Calculated properties

Formula, Space group, Method, Result
C18H16O6, P-1, r2SCAN+rVV10, mean Bader effective charge QB of C 0.33 e; mean Bader effective charge QB of H 0.07 e; mean Bader effective charge QB of O -1.17 e
Pd6AlSn2, P-62m, r2SCAN meta-GGA, mean Bader effective charge QB of Pd -0.56 e; mean Bader effective charge QB of Al 1.94 e; mean Bader effective charge QB of Sn 0.70 e